Formula  Symmetry  System  Method  Calculated band-gap energy [eV]
Ta2WMn(1 0 0)  Pmma  film 8.9 angstroms in thickness  HISS+SOC  0.00